Q: What does r²SCAN give for ordered Ta0.5Nb0.5V2 (F-43m)?
A: The N(EF) with SOC is 1.61 per eV per atom and the cohesive energy with SOC is 5.49 eV per atom.

Task: estimate the r2SCAN+rVV10 result for SrScSb (P4/nmm).
Answer: N(EF) with SOC 0.62 per eV per atom